1. SrCd₂YTe₄ [No. 10]: r²SCAN+D3(BJ)-ATM+SOC (remark: doubtful: the average over energy may be far from the value at the Fermi level itself, and can even change the other way) density of electronic states g(E) within roughly 0.4 eV on either side of the Fermi level 0.363 states/eV per atom
2. La₄GeP₂Se [No. 10]: DFT (r2SCAN) density of electronic states g(E) within roughly 0.4 eV on either side of the Fermi level 0.278 states/eV per atom